DFT results

[DFT (LDA)] Sr-Bi compound Sr₃Bi₂ [P3̄m1] (remark: doubtful: it includes the strain energy of another functional's geometry): enthalpy of formation = -0.93 eV/atom
[MVS] Ni-Pd-Sn compound Ni₂PdSn₂ [P3m1], +1% biaxial strain in the (0001) plane: DOS near E_F (about ±0.2 eV) = 0.443 states/eV per atom
[r2SCAN+D3(BJ)-ATM] C₆H₁₀Cl₄N₄Sn [P1̄]: volume = 13.6 Å3/atom
[MACE-MPA-0 (machine-learned potential)] Co7Ag [Fmm2], +1% biaxial strain in the (001) plane: E_strain = 2.189 meV per atom, average in-plane normal stress (+ tensile, − compressive) = 2.923 GPa
[PET-MAD-S 1.6+D3(BJ) (machine-learned potential)] C₅₂H₄₆O₄ [P1̄] (remark: doubtful: the cell isn't fully relaxed): lowest zone-center optical phonon frequency (negative if imaginary) = 34.18 1/cm
[DFT (LDA)] PSb2Te4 [R-3m]: enthalpy of formation = 0.04 eV/atom
[DFT-HSE06] Pd-Au-In compound Pd₆Au₅In [P2/m]: volume = 16.4 Å3/atom
[DFT-PBEsol] B1 TaC, +1.6% biaxial strain in the (001) plane (remark: doubtful): E_strain = 14.75 meV per atom